Simulation summary

At the r2SCAN meta-GGA level, monoclinic LiSi$_2$As$_3$ in Cc shows an electron effective mass for density of states calculations of 0.79 m₀, a CB effective density of states at 300 K of 1.8e+19 per cm³, a ΔE to next CB of 0.63 eV, a hole effective mass of 0.40 m₀, a density-of-states mass m$_d$* for holes of 0.69 m₀ and a hole effective density of states (Nv) at 300 K of 1.4e+19 per cm³.